r²SCAN gives the WNiBe (101) surface (Imma, No. 74) (no spin) a surface energy of 3.2 J m-2. HSE06 gives Sc4Zr3N8 (R-3m) a theoretical minimum direct energy gap of 0.19 eV and a theoretical Eg (with SOC) of 0.18 eV.